DFT results

PET-OMAD-S (machine-learned potential) gives Sc2IrGa in Fm-3m a bulk modulus of 125 GPa.
PBEsol predicts that Ba2Bi2O2Te3 in C2/m has a bulk modulus of 36 GPa.
r2SCAN gives AgAsCu2Te4 in Pmn21 a bulk modulus of 52 GPa.
PBEsol predicts that Cd3LiPt4 in I4/mmm has a bulk modulus of 155 GPa.
MACE-MPA-0 (machine-learned potential) predicts that Ba2ZrSnO6 in P4/mmm has a bulk modulus of 141 GPa.
HSE06 predicts that Mg7Sn4Zn in P-43m has a bulk modulus of 45 GPa.
HSE06 predicts that Sr2PdPtGe6 in Amm2 has a bulk modulus of 83 GPa.
PBEsol gives Co2ILa2 in P-6m2 a bulk modulus of 65 GPa.
PET-MAD-S 1.6 (machine-learned potential) predicts that Zr3MoIr2 in Cmmm has a bulk modulus of 155 GPa.
SOGGA predicts that SrLu2S2H4 in I4/mmm has a bulk modulus of 80 GPa.
HSE06 predicts that CdLaMgSc in F-43m has a bulk modulus of 49 GPa.
HSE06 gives In2Ir2MgY in P-3m1 a bulk modulus of 104 GPa.
PET-OMat-S (machine-learned potential) predicts that Mo2Ta3 in I4/mmm has a bulk modulus of 215 GPa.
PBEsol gives Mo2NbTa3 in P4/mmm a bulk modulus of 224 GPa.
PET-MAD-S 1.6 (machine-learned potential) gives CHfSiTi in Pmn21 (remark: doubtful: it relaxed to a cell whose proportions differ from the given one's by over 8%) a bulk modulus of 128 GPa.
PBEsol gives AgSr2Zn in Amm2 a bulk modulus of 29 GPa.
PET-OMAD-S (machine-learned potential) gives NiAs-type ScTe a bulk modulus of 63 GPa.
SevenNet-0 (machine-learned potential) gives Ag2BInO4 in I-4 (remark: doubtful: the cell is unstable against strain in DFT) a bulk modulus of 119 GPa.
PET-OMat-S (machine-learned potential) gives CoIrNb in P63/mmc a bulk modulus of 247 GPa.
SevenNet-l3i5 (machine-learned potential) gives CHf3Ta in Pm-3m a bulk modulus of 131 GPa.
PBEsol predicts that OSr in Pm-3m has a bulk modulus of 100 GPa. Experiment gives OSr (Fm-3m) a bulk modulus of 88 GPa (ultrasonics).
HISS gives AlGaN2Y6 in Fm-3m a bulk modulus of 98 GPa.
PET-OMat-S (machine-learned potential) predicts that AgScSiSn in Pmmm has a bulk modulus of 76 GPa.
PBEsol gives Ge8SiSn3 in P3m1 a bulk modulus of 60 GPa.
PBEsol predicts that O6Sr2TiZr in C2/m has a bulk modulus of 170 GPa.
MACE-MPA-0 (machine-learned potential) predicts that Cs2B2ZrO6 in R-3m has a bulk modulus of 35 GPa.
PBEsol gives CdF2I2Rb2 in I4/mmm a bulk modulus of 17 GPa.
SevenNet-l3i5 (machine-learned potential) predicts that AuCa2NNi in P4/mmm has a bulk modulus of 63 GPa.
PET-OMAD-S (machine-learned potential) gives AlAs4Ga2In in I-4 a bulk modulus of 61 GPa.
MACE-MPA-0 (machine-learned potential) predicts that Al3CuNiPt in P4mm has a bulk modulus of 166 GPa.
PET-OMAD-S+D3(BJ) (machine-learned potential) predicts that Cd2O6SrW in C2/m has a bulk modulus of 127 GPa.
PBEsol predicts that Lu6NbO12 in R-3 has a bulk modulus of 170 GPa.